Compound  Space group  Case  Theory  Remark  Result
monoclinic ZrO2  P21/c  C on O's site next to C on O's site, charge +2, on the O site with 3 Zr at 2.05 to 2.16 Å, atom: C with 1 C at 1.25 Å and 3 Zr at 2.36 to 2.75 Å, part of the defect  r²SCAN  -  QTAIM atomic charge of C in the ground state -0.85 e
α-cristobalite SiO2(101) with 2.4 OSiMe3 and 2.4 OH per nm²  -  surface C atom (bonded to 3 H and Si; 1.9 Å below the surface's top heavy atom; one of 2 alike)  r2SCAN on r2SCAN+rVV10 geometries  one of several forms of this termination  atoms-in-molecules (AIM) charge on C in the ground state -0.77 e; final-state partial charge on C from Bader analysis, including the charge of the core hole -1.41 e; range of initial-state C 1s core-level shifts among like atoms (max − min) 0.10 eV